Computed values

| Compound | Symmetry | System | Functional | QTAIM atomic charge q(Br) [e] | Bromine atomic volume V from Bader partitioning [Å³] |
|---|---|---|---|---|---|
| Mo3Si | Pm-3n | Br trapped at a vacancy of Si, Br next to 12 Mo | r2SCAN meta-GGA | -0.76 | 16.8 |